Computed values

We ran PET-OMat-S (machine-learned potential) on Hf2CoIrNi2Si6 [R3m] (2 + 2 superlattice) and found that its V/N is 15.2 A^3/atom.
When Cu2Na2BrClI2 [P3m1, #156] (superlattice, 2/2 stacking) is calculated with HSE06, the V/N is 30.7 A^3/atom.